Formula	Symmetry	Theory	Shear modulus [GPa]	Young's modulus [GPa]
Mg3Al8Si3P14	Pm, #6	GGA-PBEsol	39	101
RbNbS2	P63/mmc, #194	r2SCAN+rVV10	49	122
GdAlNb2O6	C2, #5	r²SCAN	101	252
AgCoPtO4	Imma, #74	r²SCAN	52	141